| Crystal | Symmetry | System | Theory | net spin moment [μB per atom] |
|---|---|---|---|---|
| orthorhombic VSe | No. 63 | uniaxially strained by +1.5% along [010] | LDA+U | 0.0 |